Simulation summary

The band of the Ge-Si stretch of SiH3 bonded to Ge (mixed with the motion of the slab's own bonds; one mode per cell) at the reacting site after the step SiH3Cl(g) → SiH3* + Cl* (at neighbouring atoms of two dimers in one row (bare Ge and bare Ge)) on otherwise H-covered Si(001)-2×1 (2.4 nm² cell) was studied in DFT (PBEsol) (remark: the product may have lower forms), where its average length of the bonds undergoing the stretching vibration equals 2.379 Å.
The reaction HfCp(NMe2)3 → C11H22HfN3* + H* (by C-H scission; HfCp(NMe2)3 = (cyclopentadienyl)tris(dimethylamido)hafnium) at a full inhibitor layer of trimethoxy(phenyl)silane (bound by SiPh(OMe)3 → SiC9H13O3* + ½ H2; 1.3 per nm²) on clean W(110) (1.48 nm² surface unit cell, gas-phase pressure of 10 Pa) was studied in transition-state theory on r2SCAN+rVV10 (remark: not checked against measurements; assumes that the H is carried off; other bonds change too; with estimated vibrations), where its log10 of the net turnover frequency in s⁻¹ at 150 °C, neglecting competing reactions equals -1.8, its log10 of the net turnover frequency in s⁻¹ at 250 °C, neglecting competing reactions equals -2.8 and its log10 of the net turnover frequency in s⁻¹ at 350 °C, neglecting competing reactions equals -3.5.
Within CCSD(T)//ωB97X-D3(BJ), gaseous InHCl (name: chlorohydridoindium) (remark: not checked against measurements) is found to have an IP_vert of 8.39 eV, an AIE of 7.39 eV, an EA (vertical) of 1.76 eV, an AEA of 2.23 eV and a vertical detachment energy (VDE) of the anion of 2.53 eV.
The reaction [C2H5S]* + MoO2Cl2 → Cl* + [C2H5S]MoO2Cl* at a full inhibitor layer of ethanethiol (bound by EtSH → C2H5S* + ½ H2; 5.9 per nm²) on bare Mo(110) (1.54 nm² cell) was studied in optB88-vdW//r2SCAN+rVV10 (remark: not checked against measurements; from a constrained structure, not a true saddle; its electronic state is in doubt; the top may be a constrained point on the way into the layer), where its transition-state level, with the zero of energy at the separated reactants equals 0.10 eV.
Within r2SCAN+rVV10, MoO2Cl2 adsorbed on hydroxylated β-Ga2O3(010), with 5.8 terminal OH and 5.8 bridging OH per nm² (coverage 0.73 per nm², intact) is found to have a d_min(Mo_ads-O_surf) of 2.26 Å, a shortest hydrogen bond donated by surface O-H groups, H···Cl distance of 2.17 Å, a largest-magnitude change in Mo-Cl bond length on adsorption (signed) of 0.170 Å and a largest-magnitude change in Mo-O bond length on adsorption (signed) of 0.006 Å.
Within HSE06 ΔSCF on r2SCAN+rVV10 geometries, a Si atom (bonded to 4 F, and to 2 O of the surface) of intact adsorbed SiF4 on amorphous HfO2 with 6.7 OH per nm² (coverage 0.84 per nm²) (remark: its lab check passed, but had no case like this; one small patch, and a learned potential made the glass) is found to have an EB(Si 2p3/2) (adsorbate-free surface E_vac = 0, calibrated to one experimental line) of 108.07 eV.
the decomposition step of surface-bound cyclic CH₂CH₂CH₂CH₂CH₂ to cyclic CH₂CH₂CH₂CH₂CH plus adsorbed H on Ru(101̄1) was studied in r2SCAN+rVV10//rev-vdW-DF2 (remark: the same calculation in rev-vdW-DF2 missed its lab check), where its forward activation barrier from the adsorbed reactant equals 0.48 eV and its Ea,app (from the gas-phase reactant) equals -0.33 eV.
Al incorporated on the Ga sublattice neighboring Li incorporated on the Zn sublattice (Al_Ga–Li_Zn) in ZnGaInO₄ in P2/m (row-ordered Ga/Zn, charge state -1) was studied in r2SCAN meta-GGA, where its q_Bader(O) for one atom 1.2 Å from the defect center equals -1.41 e, its q_Bader(O) for one atom 1.5 Å from the defect center equals -1.44 e, its q_Bader(O) for one atom 2.6 Å from the defect center equals -1.32 e, its q_Bader(O) averaged over 2 atoms 2.7 Å from the defect center equals -1.44 e, its q_Bader(Ga) for one atom 2.7 Å from the defect center equals 1.92 e and its q_Bader(Zn) averaged over 2 atoms 2.8 Å from the defect center equals 1.33 e.
An O atom (bonded to 1 In, 2 Ga and 1 Zn; 3.59 Å from the defect) at an O vacancy holding one H (charge +1; as H on metal; the missing O was bonded to 2 In, 1 Ga and 1 Zn; nearest metals In at 2.1 Å, In at 2.2 Å, Ga at 2.2 Å, Zn at 2.6 Å and Zn at 3.6 Å) in amorphous In-Ga-Zn oxide (In:Ga:Zn = 1:3:2) was studied in HSE06 on r2SCAN geometries (remark: such values missed their lab check; a learned potential made the glass), where its ¹⁷O quadrupole coupling constant (C_Q) equals 2.70 MHz.
the reaction Rh(C2H4)2(Cp)* + O* → Rh(cyclo[CCHCHCHCH])(C2H4)2* + OH* on Rh(111) was studied in optB88-vdW//rev-vdW-DF2 (remark: this method puts whole depositions too far uphill), where its energy of reaction with all species adsorbed separately equals -1.38 eV.
Within r2SCAN+rVV10, one CO2 molecule in SiO₂ (amorphous, low density) (bottleneck of one cell, ring = 9 Si + 9 O, d(bottleneck center–nearest atom) = 2.83 Å in the unperturbed host, guest–host d_min = 2.89 Å for C···O) (remark: not checked against measurements; the glass is a bond-switching model) is found to have a gas permeation barrier, taken as the maximum insertion energy along the easiest path through the glass with respect to the free gas of -0.27 eV, a percolation barrier for diffusion through the glass, measured from the deepest site of 0.18 eV and a ZPE-corrected minus uncorrected permeation barrier of 0.03 eV.
Within r2SCAN-D4//ωB97X-D3(BJ), the gas-phase dissociative ionization e⁻ + SbH2Et → SbH2 + C2H5⁺ + 2 e⁻ (remark: not checked against measurements) is found to have a thermochemical threshold at 0 K of 10.31 eV.
antipolar orthorhombic (Pbca) ZrO2 with Al on 3.12% of the cation sites and F on 1.56% of the anion sites (stress-free, one quasi-random Zr31AlO63F cell) was studied in DFT (PBEsol) (remark: not checked against measurements), where its min(apc, bpc, cpc) equals 5.015 Å, its intermediate pseudocubic lattice constant equals 5.066 Å and its maximum pseudocubic lattice parameter equals 5.239 Å.
Within HSE06 hybrid DFT, self-trapped holes (peroxide, charge state +2) in amorphous In-Zn-O (In:Zn = 1:1) (localized within a few Å of a VBM O site, initially with d(O–Zn) = 1.95, 1.97, 2.16 Å and d(O–In) = 2.17 Å) (remark: a learned potential made the glass; not checked against measurements, and a related check on crystals missed; one site in one model) is found to have a transition level (+2/0) below Ec of 0.91 eV and a transition level (+2/0) above Ev of 0.96 eV.
Within ωB97X-D3(BJ), gaseous NHF2⁺ (doublet, cation of: difluoroamine) is found to have a distance between N and H of 1.043 Å, a center-to-ligand N-F separation of 1.273 Å, a F-N-F bond angle of 114 ° and a F–N–H valence angle of 118 °.
Within r2SCAN meta-GGA, V_N near the interfaces of Si₃N₄ on polar-terminated GaN (5.3 Å into amorphous Si₃N₄ from interface 2 (N face, (0001̄), of GaN), site bonded to 3 Si, EF at the GaN VBM, relative to N₂ molecules) (remark: one site in one model; not checked against measurements) is found to have an E_form(q = 0) of 3.04 eV and an E_form(q = -1) of 5.14 eV.